{"compound": "In2Al3Ga3P6Sb2", "space_group": "Cm", "method": "HSE06 hybrid DFT", "remark": "doubtful: it includes the strain energy of another functional's geometry", "excess enthalpy over a mechanical mixture of P3m1 InGa3P3Sb and P3m1 InAl3P3Sb [meV/atom]": 1.422}